Calculated properties

- hydroxylated α-Al$_2$O$_3$ (0001) with terminal and bridging OH densities of 5.1 and 5.1 nm⁻² respectively, reaction O-H* + SiH2Cl2 → O-SiH2Cl* + HCl (first ligand exchange), 1.37 nm² cell: HSE06-D3(BJ)//r2SCAN+rVV10 (remark: r2SCAN+rVV10 missed its lab check on barriers; the saddle covers only part of the step) activation barrier (from the start of the path) 0.20 eV, transition-state energy (relative to the separated reactants) -0.34 eV, reverse barrier (from an intermediate) 0.45 eV, overall barrier (largest rise from any state to a later one, desorption included) 0.20 eV
- wurtzite ZnS with 33.3% Ca on the cation sublattice, stress-free, one quasi-random Zn32Ca16S48 cell, single domain: r2SCAN+rVV10 (remark: not checked against measurements) elastic constant C11 44 GPa, elastic constant C12 19 GPa, elastic constant C13 14 GPa, elastic constant C33 54 GPa, elastic constant C44 16 GPa
- antipolar orthorhombic (Pbca) Hf0.5Zr0.5O2 with Lu on 6.25% of the cation sites and compensating vacancies on 1.56% of the O sites, clamped to the polar phase's (001) plane at -2% biaxial strain, in its own lowest orientation, one quasi-random Hf15Zr15Lu2O63 cell: LDA (remark: not checked against measurements) calculated band gap (counting any defect levels) 3.43 eV
- deprotonation of [Co(C$_2$H$_4$NO$_2$)(H$_2$O)$_4$]²⁺ in water to give [Co(C$_2$H$_4$NO$_2$)(OH)(H$_2$O)$_3$]⁺ and H⁺, ligand, in any protonation state: glycinate: PBE0-D3(BJ)/SMD//B3LYP-D4 with 12 explicit outer waters (remark: the same calculation in ωB97M-V/SMD missed its lab check; the method's mean absolute error on like measurements is 2.2 log units) pKa at 25 °C 6.0
- α-cristobalite SiO2(101) with 4.9 single silanols per nm², C atom (in a molecule with no bond to the surface; bonded to 3 H and N; one of 4 alike) of intact adsorbed Zr(NEtMe)4, coverage 0.61 per nm²: HSE06 ΔSCF on r2SCAN+rVV10 geometries (remark: its lab check passed, but had no case like this; at best metastable, as a reacted form is lower) core-level C 1s binding energy (from the vacuum level of the adsorbate-free surface, calibrated to one measured line) 290.88 eV
- pristine Cu(100), gain peak (mostly the symmetric C-H stretch of CH3 bonded to N) in the infrared difference spectrum (after less before, reacting groups only, field normal to the surface, 20 cm-1 line width) of the step SiMe3(NMe2) → SiMe3* + NMe2*, 1.0 nm² cell: r2SCAN+rVV10 (remark: not checked against measurements; the product may have lower forms) infrared intensity gained (per cell, as that of one line of the same height) 1.2 km/mol
- the reactant complex of the gas-phase protolysis In(CH3O)Cl2 + CH3OH → In(CH3O)2Cl + HCl, singlet: ωB97M-V//ωB97X-D3(BJ) (remark: not checked against measurements) enthalpy at 298 K relative to the separated reactants -85.8 kJ/mol
- NbAl3 (space group I4/mmm), S migration by the interstitial mechanism: RPBE on rescaled r2SCAN geometries (remark: not checked against measurements; reaching this path from the most stable site may cost more) migration barrier for diffusion in three dimensions (without zero-point energy) 1.17 eV, migration barrier for diffusion in three dimensions (with zero-point energy from r2SCAN) 1.14 eV
- a free-standing (101) film of 6 cation layers cut from tetragonal (P42/nmc) ZrO2, indexed on a 3.6 × 3.6 × 5.2 Å cell, bare, doped with 1 Y for Zr and 1 interstitial H per 45 Å² cell, dopants in the outermost cation layer: r2SCAN+rVV10 (remark: not checked against measurements) solution energy (taking up bixbyite Y2O3 and H2O and giving off monoclinic ZrO2) -1.860 eV per Y, change on doping in the vacuum-level step (face near the dopants minus far face) -1.27 eV
- V_Si near the interface of SiO$_2$ on polar 4H-SiC surfaces (interface model 4), 6.4 Å into the 4H-SiC from interface 2, the C face, (000-1), of 4H-SiC against SiO2, at a site bonded to 4 C: HSE06 (remark: one site in one model; one charge is only metastable; this method missed its lab check) transition level above valence band of 4H-SiC (-3/-4) 3.27 eV, transition level below conduction band of 4H-SiC (-3/-4) -0.14 eV, transition level above valence band of amorphous SiO2 (-3/-4) 5.81 eV, transition level below conduction band of amorphous SiO2 (-3/-4) 1.66 eV
- amorphous Ga-Zn-O with Ga:Zn = 1:5, H atom (neighbours Zn at 1.78 Å (which has 3 O), Zn at 1.78 Å (3 O), Zn at 1.85 Å (3 O); nearest O at 2.89 and 2.92 Å) at an O vacancy holding one H (charge +1; as H on metal; the missing O was bonded to 4 Zn; nearest metals Zn at 1.6 Å, Zn at 2.0 Å, Zn at 2.1 Å, Zn at 2.9 Å and Zn at 3.5 Å): r2SCAN (remark: such values missed their lab check, which had only other elements; a learned potential made the glass) quadrupole coupling C_Q of ²H -0.040 MHz, field-gradient asymmetry η 0.44
- AlN(10$\bar{1}$0) with OH and H coadsorbed one per site on all first-layer Al and N atoms respectively, gain peak (mostly the N-H stretch of weakly hydrogen-bonded NH bonded to three Al; the lower in wavenumber of 2 such) in the infrared difference spectrum (after less before, reacting groups only, field normal to the surface, 20 cm-1 line width) of the step O-H* + MoO2Cl2 → O-MoO2Cl* + HCl, 0.9 nm² cell: r2SCAN+rVV10 (remark: the product may have lower forms) harmonic wavenumber 3348 cm-1
- the reaction CH3CH2I* → CH3CHI* + H* on Mo(110) precovered with 10.7 CO per nm², 1.12 nm² cell: rev-vdW-DF2 (remark: this method missed its lab check on clean surfaces' barriers) activation barrier from the adsorbed reactant 1.52 eV, energy of the transition state relative to the gas-phase reactant 1.08 eV
- the gas-phase protolysis Ir(CH3O)2F4 + CH3OH → Ir(CH3O)3F3 + HF: r2SCAN-D4//ωB97X-D3(BJ) (remark: the same calculation in ωB97M-V missed its lab check on activation energies; strong spin-orbit coupling is left out) activation enthalpy at 298 K (from separated reactants, quartet path) 158.0 kJ/mol
- gas-phase ligand-exchange reaction ReCl$_5$ + Zn(C$_2$H$_5$)$_2$ → Re(C$_2$H$_5$)Cl$_4$ + Zn(C$_2$H$_5$)Cl: ωB97X-D3(BJ) (ωB97X-V for some structures) activation entropy at 298 K and 1 bar (from separated reactants, triplet path) -179.9 J/(mol K), zero-point contribution to the activation enthalpy (from separated reactants, triplet path) -0.5 kJ/mol
- RuAl (space group Pm$\bar{3}$m), substitutional cadmium impurity at the aluminum site, rich limits set by the pure elements or spontaneous vacancies, ignoring other compounds: RPBE on r2SCAN geometries (remark: not checked against measurements) solution energy (Ru-rich, Cd from bulk Cd) 1.75 eV, solution energy (Al-rich, Cd from bulk Cd) 3.02 eV
- NiSi (space group Pnma), As–C complex, with As substituting for Si and C sitting off-center in the Ni vacancy,, MnP type structure, 96-site supercell: r2SCAN (remark: not checked against measurements; may include binding to the vacancy beside C; the interaction reaches far, so further shells and periodic images may matter; only an order of magnitude, with no vibrational entropy) log10 of the equilibrium pairing constant (the pairs' concentration over the product of the lone atoms', all per host atom, in dilute solution at 100 °C) 4.2, log10 of the equilibrium pairing constant (the pairs' concentration over the product of the lone atoms', all per host atom, in dilute solution at 400 °C) 2.6
- splitting of the silicon model compound SiF$_3$-SiH$_2$OH at the Si-Si bond by HF in water, 3 further explicit waters, etchant at 1 mol/L, associative path: ωB97M-V/C-PCM//B3LYP-D4 (remark: this method missed its lab check) Gibbs energy barrier at 25 °C (largest rise from the reactants or any minimum reached first, even off the path) 91.6 kJ/mol, log10 of the Eyring rate per bond in s⁻¹ (25 °C, 1 mol/L of etchant) -3.3
- AlSb (space group F$\bar{4}$3m), interstitial Na atom at an intrinsic stacking fault (ISF) on (111), charge +1, relative to its lowest site in the bulk on the polar fault's lower-energy side: PBEsol on rescaled r2SCAN geometries (VASP) (remark: not checked against measurements; uncertain by about 0.005 eV from the potential step across the fault) site energy (1.7 Å from the fault's middle towards the cation face, beside 3 Al and 3 Sb) -0.298 eV
- CF$_2$ on GaN(10$\bar{1}$0) where each outermost Ga holds one NH$_2$ and each outermost N holds one H, coverage 1.01 per nm², intact: ωB97M-V//r2SCAN+rVV10 (remark: not checked against measurements; at best metastable, as a reacted form is lower in r2SCAN+rVV10) adsorption energy (negative if bound) -0.91 eV
- a free-standing (001) film of 4 cation layers cut from polar orthorhombic (Pca21) HfO2, polar axis c, 1×2 cell, with 1 × (O²⁻ added on the positive face and O²⁻ taken off on the negative face) per 52 Å² cell: r2SCAN+rVV10 (remark: not checked against measurements; it may have no barrier to the lower form; only metastable) surface stress along the cell's 5.01 Å edge (positive if tensile) 0.39 N/m, surface stress perpendicular to the cell's 5.01 Å edge (positive if tensile) -0.74 N/m, magnitude of the shear surface stress along the cell's 5.01 Å edge 0.26 N/m
- B transport along the coincidence interface of Rh(111) with SiO$_2$(0001) (α-quartz, O-terminated), matched at 13:4 surface cells, rotated by 13.9°, SiO2 strained by -1.5% and -1.5%: r2SCAN (remark: this method missed its lab check; an idealized interface) energy of the substitutional B above the most stable state of B there 0.00 eV
- rutile SnO$_2$, substitutional calcium impurity at the tin site, charge +1, spin 3/2, about Cs symmetry, nucleus: Ca with 6 O at 2.16 to 2.36 Å, part of the defect, 2.29 Å from the atom with the most spin: r2SCAN on HSE06 geometries (remark: the ground state is unsure; the isotropic part lacks core polarization) isotropic ⁴³Ca hyperfine coupling a 3.05 MHz, axial ⁴³Ca hyperfine coupling b (A∥ = a + 2b) -0.07 MHz
- cleavage of hydrogen from surface-bound CHOH, with HCO and H both staying adsorbed, on Mo$_5$Si$_3$(110) terminated by silicon: RPBE//rev-vdW-DF2 activation barrier from the adsorbed reactant 0.85 eV
- amorphous indium gallium zinc oxide with an atomic ratio of In:Ga:Zn = 4:2:3, O atom (neighbours Zn at 2.01 Å (which has 5 O), In at 2.11 Å (5 O), In at 2.12 Å (5 O), Ga at 2.15 Å (5 O); 2.77 Å from the defect) at an O vacancy (charge +2; the missing O was bonded to 2 In and 1 Ga; nearest metals In at 2.3 Å, In at 2.3 Å, Ga at 2.4 Å, Zn at 2.6 Å and Zn at 3.4 Å), 1 eV broadening, energy scale calibrated to ZnO's measured peak: LAK with a full core hole on r2SCAN geometries (remark: not checked against measurements; a learned potential made the glass) peak cross-section of the O K-edge absorption (1st of 4 peaks) 0.86 Mb, peak cross-section of the O K-edge absorption (2nd of 4 peaks) 0.96 Mb, peak cross-section of the O K-edge absorption (3rd of 4 peaks) 0.58 Mb, peak cross-section of the O K-edge absorption (4th of 4 peaks) 0.47 Mb
- A-La$_2$O$_3$, complex formed by a substitutional aluminum impurity at the lanthanum site and a substitutional nitrogen impurity at the oxygen site, charge +4, at a 4-fold site of O, C1 symmetry, local vibrational mode: the 6th highest of 6: r2SCAN share of the mode's kinetic energy (on an O 1.37 Å from the defect's N) 0.42, share of the mode's kinetic energy (on an O 1.34 Å from the defect's N) 0.36, share of the mode's kinetic energy (on the defect's N) 0.12, share of the mode's kinetic energy (on an O 1.77 Å from the defect's Al) 0.05, share of the mode's kinetic energy (on the defect's Al) 0.02
- silicon (111) surface with one OH bonded to every outermost atom, O atom (in Cl2MoO2; bonded to Mo, and to 2 Si of the surface) of reacted MoO2Cl2 (split into Cl2MoO (on O) and O (on Si)), coverage 0.87 per nm²: r2SCAN ΔSCF on r2SCAN+rVV10 geometries (remark: its lab check passed, but had no case like this; an idealized termination; other products may be lower) core-level O 1s binding energy (from the vacuum level of the adsorbate-free surface, calibrated to one measured line) 536.09 eV
- amorphous In-Ga-Zn oxide (In:Ga:Zn = 5:1:6), In atom (bonded to 6 O; 3.72 Å from the defect) at an O vacancy (charge +2; the missing O was bonded to 1 In and 3 Zn; nearest metals Zn at 2.2 Å, In at 2.3 Å, Zn at 2.3 Å, Zn at 2.9 Å and Zn at 3.7 Å): HSE06 on r2SCAN geometries (remark: such values missed their lab check, which had only other elements; a learned potential made the glass; includes a lasting rearrangement of the glass) quadrupole coupling C_Q of ¹¹⁵In 204 MHz
- vacancy-compensated La-doped rocksalt ZnO (La on 4.17% and vacancies on 2.08% of all cation sites), stress-free, one quasi-random Zn45La2O48 cell: HSE06 on r2SCAN+rVV10 geometries (remark: this method missed its lab check) calculated band gap (counting any defect levels) 2.94 eV
- interstitial Rh in amorphous ZrO$_2$, charge -1, Fermi level at mid-gap, mean over cells' lowest sites: PBEsol on r2SCAN geometries (remark: not checked against measurements; a learned potential made the glass) solution energy (against bulk Rh) 3.05 eV, solution energy (against a free Rh atom) -3.62 eV
- Si vacancy near the interface of nitrided SiO2 on Si(110), 2.7 Å into the Si from interface 1, at a site bonded to 4 Si: TASK (remark: one site in one model; one charge is only metastable; a nearby site is lower; a lower state of another sort isn't counted; the same calculation in HSE06 missed its lab check) transition level above valence band of Si (-1/-2) 1.03 eV
- interstitial N$_2$ in a-Ga$_2$O$_3$, mean over sites beside voids: HSE06 (remark: a learned potential made the glass; not checked against measurements; a lower hop is often missed; one hop doesn't show how mobile it is) lowest single-hop barrier (charge 0, N2 moves to another place) 2.92 eV